Simulation summary

MoF5 + BH3 → MoHF4 + BH2F (gas-phase ligand exchange) was studied in transition-state theory with Eckart tunneling on CCSD(T)//ωB97X-D3(BJ) (remark: not checked against measurements; in ωB97M-V at 300 °C it's limited by collisions, so only an upper bound; overstated, as the saddle lies below the reactants; its basis overbinds saddles with such heavy atoms, so the barrier is probably too low), where its log₁₀ of the second-order rate constant (cm³ molecule⁻¹ s⁻¹) in the infinite-pressure limit at 100 °C equals -9.2, its log₁₀ of the second-order rate constant (cm³ molecule⁻¹ s⁻¹) in the infinite-pressure limit at 200 °C equals -9.2, its log₁₀ of the second-order rate constant (cm³ molecule⁻¹ s⁻¹) in the infinite-pressure limit at 300 °C equals -9.1 and its log₁₀ of the second-order rate constant (cm³ molecule⁻¹ s⁻¹) in the infinite-pressure limit at 400 °C equals -9.1.
the gas-phase reaction CH3CH2SH + SiCl(OSiH3)3 → HCl + Si(OSiH3)3(SCH2CH3) (second reactant: a molecular model of a chloride; surface modeled: silica) was studied in transition-state theory with Eckart tunneling on PW6B95-D3(BJ)//ωB97X-D3(BJ) (remark: not checked against measurements), where its log₁₀ of the second-order rate constant (cm³ molecule⁻¹ s⁻¹) in the infinite-pressure limit at 100 °C equals -31.3, its log₁₀ of the second-order rate constant (cm³ molecule⁻¹ s⁻¹) in the infinite-pressure limit at 200 °C equals -28.3, its log₁₀ of the second-order rate constant (cm³ molecule⁻¹ s⁻¹) in the infinite-pressure limit at 300 °C equals -26.3 and its log₁₀ of the second-order rate constant (cm³ molecule⁻¹ s⁻¹) in the infinite-pressure limit at 400 °C equals -24.8.
the gas-phase reaction Si(OCH3)3(CH2CH2CH3) + SiH3OH → Si(OCH3)2(OSiH3)(CH2CH2CH3) + CH3OH (second reactant: a molecular model of a lone silanol, in its smallest model; surface modeled: silica) was studied in transition-state theory with Eckart tunneling on ωB97M-V//ωB97X-D3(BJ) (remark: not checked against measurements), where its log₁₀ of the second-order rate constant (cm³ molecule⁻¹ s⁻¹) in the infinite-pressure limit at 100 °C equals -26.7, its log₁₀ of the second-order rate constant (cm³ molecule⁻¹ s⁻¹) in the infinite-pressure limit at 200 °C equals -24.5, its log₁₀ of the second-order rate constant (cm³ molecule⁻¹ s⁻¹) in the infinite-pressure limit at 300 °C equals -23.0 and its log₁₀ of the second-order rate constant (cm³ molecule⁻¹ s⁻¹) in the infinite-pressure limit at 400 °C equals -21.9.
the gas-phase reaction Zr(N(CH3)2)4 + SiH(NH2)3 → ZrH(N(CH3)2)3 + Si(NH2)3(N(CH3)2) (second reactant: a molecular model of a hydride on nitride; surface modeled: silicon nitride) was studied in transition-state theory with Eckart tunneling on ωB97M-V//ωB97X-D3(BJ) (remark: not checked against measurements; another of the model's groups binds in the highest saddle, which may lie too low; overstated, as the saddle lies below the reactants), where its log₁₀ of the second-order rate constant (cm³ molecule⁻¹ s⁻¹) in the infinite-pressure limit at 100 °C equals -13.1, its log₁₀ of the second-order rate constant (cm³ molecule⁻¹ s⁻¹) in the infinite-pressure limit at 200 °C equals -13.6, its log₁₀ of the second-order rate constant (cm³ molecule⁻¹ s⁻¹) in the infinite-pressure limit at 300 °C equals -14.2 and its log₁₀ of the second-order rate constant (cm³ molecule⁻¹ s⁻¹) in the infinite-pressure limit at 400 °C equals -14.6.
Within transition-state theory with Eckart tunneling on PW6B95-D3(BJ)//ωB97X-D3(BJ), the gas-phase oxidative addition of CH4 to RhCl(CO)2 to form RhH(CH3)Cl(CO)2 (remark: the same calculation in ωB97M-V missed its lab check on rates; may be far slower at low pressure) is found to have a log₁₀ of the second-order rate constant (cm³ molecule⁻¹ s⁻¹) in the infinite-pressure limit at 100 °C of -23.6, a log₁₀ of the second-order rate constant (cm³ molecule⁻¹ s⁻¹) in the infinite-pressure limit at 200 °C of -21.3, a log₁₀ of the second-order rate constant (cm³ molecule⁻¹ s⁻¹) in the infinite-pressure limit at 300 °C of -19.7 and a log₁₀ of the second-order rate constant (cm³ molecule⁻¹ s⁻¹) in the infinite-pressure limit at 400 °C of -18.6.
Within transition-state theory with Eckart tunneling on ωB97M-V//ωB97X-D3(BJ), the gas-phase silylation reaction GeH4 + SiH4 → GeH3SiH3 + H2 (remark: not checked against measurements) is found to have a log₁₀ of the second-order rate constant (cm³ molecule⁻¹ s⁻¹) in the infinite-pressure limit at 100 °C of -51.7, a log₁₀ of the second-order rate constant (cm³ molecule⁻¹ s⁻¹) in the infinite-pressure limit at 200 °C of -43.5, a log₁₀ of the second-order rate constant (cm³ molecule⁻¹ s⁻¹) in the infinite-pressure limit at 300 °C of -37.9 and a log₁₀ of the second-order rate constant (cm³ molecule⁻¹ s⁻¹) in the infinite-pressure limit at 400 °C of -33.8.
Within transition-state theory with Eckart tunneling on r2SCAN-D4//ωB97X-D3(BJ), the gas-phase reaction MoOF4 + SiH(OSiH3)3 → MoH(OSi(OSiH3)3)F4 (second reactant: a molecular model of a hydride; surface modeled: silica) (remark: not checked against measurements) is found to have a log₁₀ of the second-order rate constant (cm³ molecule⁻¹ s⁻¹) in the infinite-pressure limit at 100 °C of -30.2, a log₁₀ of the second-order rate constant (cm³ molecule⁻¹ s⁻¹) in the infinite-pressure limit at 200 °C of -27.0, a log₁₀ of the second-order rate constant (cm³ molecule⁻¹ s⁻¹) in the infinite-pressure limit at 300 °C of -25.0 and a log₁₀ of the second-order rate constant (cm³ molecule⁻¹ s⁻¹) in the infinite-pressure limit at 400 °C of -23.5.
the gas-phase silylation TiCpCl3 + SiH4 → Ti(SiH3)CpCl2 + HCl was studied in transition-state theory with Eckart tunneling on r2SCAN-D4//ωB97X-D3(BJ) (remark: not checked against measurements), where its log₁₀ of the second-order rate constant (cm³ molecule⁻¹ s⁻¹) in the infinite-pressure limit at 100 °C equals -40.2, its log₁₀ of the second-order rate constant (cm³ molecule⁻¹ s⁻¹) in the infinite-pressure limit at 200 °C equals -34.6, its log₁₀ of the second-order rate constant (cm³ molecule⁻¹ s⁻¹) in the infinite-pressure limit at 300 °C equals -30.9 and its log₁₀ of the second-order rate constant (cm³ molecule⁻¹ s⁻¹) in the infinite-pressure limit at 400 °C equals -28.3.
Within transition-state theory with Eckart tunneling on r2SCAN-D4//ωB97X-D3(BJ), the gas-phase proton-transfer reaction MoCl4 + HCOOH → Mo(HCOO)Cl3 + HCl (remark: the same calculation in ωB97M-V missed its lab check on rates) is found to have a log₁₀ of the second-order rate constant (cm³ molecule⁻¹ s⁻¹) in the infinite-pressure limit at 100 °C of -17.0, a log₁₀ of the second-order rate constant (cm³ molecule⁻¹ s⁻¹) in the infinite-pressure limit at 200 °C of -16.2, a log₁₀ of the second-order rate constant (cm³ molecule⁻¹ s⁻¹) in the infinite-pressure limit at 300 °C of -15.7 and a log₁₀ of the second-order rate constant (cm³ molecule⁻¹ s⁻¹) in the infinite-pressure limit at 400 °C of -15.2.
the gas-phase oxygen atom transfer (OAT) reaction of MoI4 with N2O forming MoOI4 and N2 was studied in transition-state theory with Eckart tunneling on r2SCAN-D4//ωB97X-D3(BJ) (remark: the same calculation in ωB97M-V missed its lab check on rates; spin-contaminated; needs a change of spin, so may be far slower; a path in another spin may be far faster), where its log10 of the high-pressure rate constant k∞ (cm³ molecule⁻¹ s⁻¹) on the singlet potential energy surface at T = 100 °C equals -27.9, its log10 of the high-pressure rate constant k∞ (cm³ molecule⁻¹ s⁻¹) on the singlet potential energy surface at T = 200 °C equals -25.0, its log10 of the high-pressure rate constant k∞ (cm³ molecule⁻¹ s⁻¹) on the singlet potential energy surface at T = 300 °C equals -22.9 and its log10 of the high-pressure rate constant k∞ (cm³ molecule⁻¹ s⁻¹) on the singlet potential energy surface at T = 400 °C equals -21.4.
the gas-phase reaction Ru(chd)(CO)2 + Si(OH)(CH3)(OSiH3)2 → RuH(OSi(CH3)(OSiH3)2)(chd)(CO)2 (second reactant: a molecular model of a silanol beside a methyl; surface modeled: a low-k organosilicate; chd: 1,3-cyclohexadiene) was studied in transition-state theory with Eckart tunneling on PW6B95-D3(BJ)//ωB97X-D3(BJ) (remark: not checked against measurements; part of the path wasn't followed, so the barrier may be higher), where its log₁₀ of the second-order rate constant (cm³ molecule⁻¹ s⁻¹) in the infinite-pressure limit at 100 °C equals -27.1, its log₁₀ of the second-order rate constant (cm³ molecule⁻¹ s⁻¹) in the infinite-pressure limit at 200 °C equals -25.1, its log₁₀ of the second-order rate constant (cm³ molecule⁻¹ s⁻¹) in the infinite-pressure limit at 300 °C equals -23.8 and its log₁₀ of the second-order rate constant (cm³ molecule⁻¹ s⁻¹) in the infinite-pressure limit at 400 °C equals -22.8.
the gas-phase reaction HfCpCl3 + Si(NH2)4 → Hf(NH2)Cl3 + Si(NH2)3(cyclo[CHCHCHCHCH]) (second reactant: a molecular model of an amino group; surface modeled: silicon nitride) was studied in transition-state theory with Eckart tunneling on PBE0-D3(BJ)//ωB97X-D3(BJ) (remark: not checked against measurements; another of the model's groups binds in the highest saddle, which may lie too low), where its log₁₀ of the second-order rate constant (cm³ molecule⁻¹ s⁻¹) in the infinite-pressure limit at 100 °C equals -28.5, its log₁₀ of the second-order rate constant (cm³ molecule⁻¹ s⁻¹) in the infinite-pressure limit at 200 °C equals -26.1, its log₁₀ of the second-order rate constant (cm³ molecule⁻¹ s⁻¹) in the infinite-pressure limit at 300 °C equals -24.5 and its log₁₀ of the second-order rate constant (cm³ molecule⁻¹ s⁻¹) in the infinite-pressure limit at 400 °C equals -23.3.
the gas-phase reaction MoF6 + cyclo[NHSiH2NHSiH2] → Mo(NHSiH2NHSiH2F)F5 (second reactant: a molecular model of a silazane ring of two Si; surface modeled: silicon nitride) was studied in transition-state theory with Eckart tunneling on PW6B95-D3(BJ)//ωB97X-D3(BJ) (remark: not checked against measurements; a structure keeps a stray imaginary mode; overstated, as the saddle lies below the reactants), where its log₁₀ of the second-order rate constant (cm³ molecule⁻¹ s⁻¹) in the infinite-pressure limit at 100 °C equals -12.6, its log₁₀ of the second-order rate constant (cm³ molecule⁻¹ s⁻¹) in the infinite-pressure limit at 200 °C equals -13.2, its log₁₀ of the second-order rate constant (cm³ molecule⁻¹ s⁻¹) in the infinite-pressure limit at 300 °C equals -13.5 and its log₁₀ of the second-order rate constant (cm³ molecule⁻¹ s⁻¹) in the infinite-pressure limit at 400 °C equals -13.7.
Within transition-state theory with Eckart tunneling on r2SCAN-D4//ωB97X-D3(BJ), the gas-phase oxidative addition Ir(acac)(CO)2 + N2H4 → Ir(acac)(NH2)2(CO)2 (acac: acetylacetonate) (remark: the same calculation in ωB97M-V missed its lab check on rates; spin-contaminated; may be far slower at low pressure) is found to have a log₁₀ of the second-order rate constant (cm³ molecule⁻¹ s⁻¹) in the infinite-pressure limit at 100 °C of -37.4, a log₁₀ of the second-order rate constant (cm³ molecule⁻¹ s⁻¹) in the infinite-pressure limit at 200 °C of -32.5, a log₁₀ of the second-order rate constant (cm³ molecule⁻¹ s⁻¹) in the infinite-pressure limit at 300 °C of -29.2 and a log₁₀ of the second-order rate constant (cm³ molecule⁻¹ s⁻¹) in the infinite-pressure limit at 400 °C of -26.9.
Within transition-state theory with Eckart tunneling on PBE0-D3(BJ)//ωB97X-D3(BJ), H + Nb(CH3O)5 → H2 + Nb(CH3O)4(HCHO) (abstraction, gas phase) (remark: not checked against measurements) is found to have a log₁₀ of the second-order rate constant (cm³ molecule⁻¹ s⁻¹) in the infinite-pressure limit at 100 °C of -12.1, a log₁₀ of the second-order rate constant (cm³ molecule⁻¹ s⁻¹) in the infinite-pressure limit at 200 °C of -11.9, a log₁₀ of the second-order rate constant (cm³ molecule⁻¹ s⁻¹) in the infinite-pressure limit at 300 °C of -11.7 and a log₁₀ of the second-order rate constant (cm³ molecule⁻¹ s⁻¹) in the infinite-pressure limit at 400 °C of -11.5.
the gas-phase protolysis Rh(CH2CHCHCH2)Cp + N2H4 → Rh(CH2CHCHCH2)(NH2NH) + CpH was studied in transition-state theory with Eckart tunneling on PW6B95-D3(BJ)//ωB97X-D3(BJ) (remark: the same calculation in ωB97M-V missed its lab check on rates), where its log₁₀ of the second-order rate constant (cm³ molecule⁻¹ s⁻¹) in the infinite-pressure limit at 100 °C equals -36.0, its log₁₀ of the second-order rate constant (cm³ molecule⁻¹ s⁻¹) in the infinite-pressure limit at 200 °C equals -31.6, its log₁₀ of the second-order rate constant (cm³ molecule⁻¹ s⁻¹) in the infinite-pressure limit at 300 °C equals -28.6 and its log₁₀ of the second-order rate constant (cm³ molecule⁻¹ s⁻¹) in the infinite-pressure limit at 400 °C equals -26.6.
WOF4 + Al(CH3)3 → WO(CH3)F3 + Al(CH3)2F (gas-phase ligand exchange) was studied in transition-state theory with Eckart tunneling on ωB97M-V//ωB97X-D3(BJ) (remark: not checked against measurements; overstated, as the saddle lies below the reactants), where its log₁₀ of the second-order rate constant (cm³ molecule⁻¹ s⁻¹) in the infinite-pressure limit at 100 °C equals -10.0, its log₁₀ of the second-order rate constant (cm³ molecule⁻¹ s⁻¹) in the infinite-pressure limit at 200 °C equals -10.9, its log₁₀ of the second-order rate constant (cm³ molecule⁻¹ s⁻¹) in the infinite-pressure limit at 300 °C equals -11.6 and its log₁₀ of the second-order rate constant (cm³ molecule⁻¹ s⁻¹) in the infinite-pressure limit at 400 °C equals -12.0.
Within transition-state theory with Eckart tunneling on PBE0-D3(BJ)//ωB97X-D3(BJ), the gas-phase ligand exchange RuCl4 + BH3 → RuHCl3 + BH2Cl (remark: not checked against measurements; in ωB97M-V at 300 °C it's limited by collisions, so only an upper bound; a ground state's spin is unsure; overstated, as the saddle lies below the reactants) is found to have a log₁₀ of the second-order rate constant (cm³ molecule⁻¹ s⁻¹) in the infinite-pressure limit at 100 °C of -9.2, a log₁₀ of the second-order rate constant (cm³ molecule⁻¹ s⁻¹) in the infinite-pressure limit at 200 °C of -9.2, a log₁₀ of the second-order rate constant (cm³ molecule⁻¹ s⁻¹) in the infinite-pressure limit at 300 °C of -9.1 and a log₁₀ of the second-order rate constant (cm³ molecule⁻¹ s⁻¹) in the infinite-pressure limit at 400 °C of -9.1.
Within transition-state theory with Eckart tunneling on PBE0-D3(BJ)//ωB97X-D3(BJ), the gas-phase ligand exchange Pt(MeCp)(CH3)3 + Al(CH3)2Cl → Pt(MeCp)(CH3)2Cl + Al(CH3)3 (remark: not checked against measurements) is found to have a log₁₀ of the second-order rate constant (cm³ molecule⁻¹ s⁻¹) in the infinite-pressure limit at 100 °C of -27.1, a log₁₀ of the second-order rate constant (cm³ molecule⁻¹ s⁻¹) in the infinite-pressure limit at 200 °C of -24.8, a log₁₀ of the second-order rate constant (cm³ molecule⁻¹ s⁻¹) in the infinite-pressure limit at 300 °C of -23.2 and a log₁₀ of the second-order rate constant (cm³ molecule⁻¹ s⁻¹) in the infinite-pressure limit at 400 °C of -22.1.
Within transition-state theory with Eckart tunneling on PW6B95-D3(BJ)//ωB97X-D3(BJ), gas-phase protolytic ligand exchange between IrF6 and CH3CH(CH3)OH forming Ir(CH3CH(CH3)O)F5 and HF (remark: the same calculation in ωB97M-V missed its lab check on rates; strong spin-orbit coupling is left out) is found to have a log₁₀ of the second-order rate constant (cm³ molecule⁻¹ s⁻¹) in the infinite-pressure limit at 100 °C of -25.0, a log₁₀ of the second-order rate constant (cm³ molecule⁻¹ s⁻¹) in the infinite-pressure limit at 200 °C of -22.5, a log₁₀ of the second-order rate constant (cm³ molecule⁻¹ s⁻¹) in the infinite-pressure limit at 300 °C of -20.8 and a log₁₀ of the second-order rate constant (cm³ molecule⁻¹ s⁻¹) in the infinite-pressure limit at 400 °C of -19.6.
Within transition-state theory with Eckart tunneling on PW6B95-D3(BJ)//ωB97X-D3(BJ), the gas-phase reaction Si(OCH3)3(CH2CH2CH3) + Si(OH)3(Si(OH)3) → Si(OCH3)2(Si(OH)3)(CH2CH2CH3) + Si(OH)3(OCH3) (second reactant: a molecular model of an oxygen vacancy, which is an Si-Si bond; surface modeled: silica) (remark: not checked against measurements) is found to have a log₁₀ of the second-order rate constant (cm³ molecule⁻¹ s⁻¹) in the infinite-pressure limit at 100 °C of -35.2, a log₁₀ of the second-order rate constant (cm³ molecule⁻¹ s⁻¹) in the infinite-pressure limit at 200 °C of -31.7, a log₁₀ of the second-order rate constant (cm³ molecule⁻¹ s⁻¹) in the infinite-pressure limit at 300 °C of -29.4 and a log₁₀ of the second-order rate constant (cm³ molecule⁻¹ s⁻¹) in the infinite-pressure limit at 400 °C of -27.7.
the gas-phase ligand exchange SiH(CH3)3 + Al(CH3)3 → Si(CH3)4 + AlH(CH3)2 was studied in transition-state theory with Eckart tunneling on PBE0-D3(BJ)//ωB97X-D3(BJ) (remark: not checked against measurements), where its log₁₀ of the second-order rate constant (cm³ molecule⁻¹ s⁻¹) in the infinite-pressure limit at 100 °C equals -27.1, its log₁₀ of the second-order rate constant (cm³ molecule⁻¹ s⁻¹) in the infinite-pressure limit at 200 °C equals -24.6, its log₁₀ of the second-order rate constant (cm³ molecule⁻¹ s⁻¹) in the infinite-pressure limit at 300 °C equals -22.9 and its log₁₀ of the second-order rate constant (cm³ molecule⁻¹ s⁻¹) in the infinite-pressure limit at 400 °C equals -21.7.
Within transition-state theory with Eckart tunneling on r2SCAN-D4//ωB97X-D3(BJ), the gas-phase ligand exchange MoHCp(CO)3 + AlH3 → MoH2(CO)3 + AlH2Cp (remark: not checked against measurements; in ωB97M-V at 300 °C it's limited by the products' separation, so only an upper bound; a species has a lower, rearranged form) is found to have a log₁₀ of the second-order rate constant (cm³ molecule⁻¹ s⁻¹) in the infinite-pressure limit at 100 °C of -38.9, a log₁₀ of the second-order rate constant (cm³ molecule⁻¹ s⁻¹) in the infinite-pressure limit at 200 °C of -32.1, a log₁₀ of the second-order rate constant (cm³ molecule⁻¹ s⁻¹) in the infinite-pressure limit at 300 °C of -27.6 and a log₁₀ of the second-order rate constant (cm³ molecule⁻¹ s⁻¹) in the infinite-pressure limit at 400 °C of -24.5.
Within transition-state theory with Eckart tunneling on r2SCAN-D4//ωB97X-D3(BJ), the gas-phase protolysis CoCp(CO)2 + N2H4 → Co(NH2NH)(CO)2 + CpH (remark: the same calculation in ωB97M-V missed its lab check on rates) is found to have a log₁₀ of the second-order rate constant (cm³ molecule⁻¹ s⁻¹) in the infinite-pressure limit at 100 °C of -32.5, a log₁₀ of the second-order rate constant (cm³ molecule⁻¹ s⁻¹) in the infinite-pressure limit at 200 °C of -28.8, a log₁₀ of the second-order rate constant (cm³ molecule⁻¹ s⁻¹) in the infinite-pressure limit at 300 °C of -26.3 and a log₁₀ of the second-order rate constant (cm³ molecule⁻¹ s⁻¹) in the infinite-pressure limit at 400 °C of -24.5.